Simulation summary

Within HISS, one F atom replacing one O atom in a-InGaZnO4 cooled at a rate of 270 K ps⁻¹ (on the O site with neighbors Ga (1.88 Å), Ga (1.91 Å), Zn (2.09 Å) and In (2.28 Å) in the pristine host) (remark: a learned potential made the glass; not checked against measurements; one site in one model; may include the glass's own relaxation; the ion has left its site, so it's more like an interstitial near a neutral vacancy; includes a lasting rearrangement of the glass) is found to have a transition level ε(1−/1+) measured down from the CBM of -0.31 eV.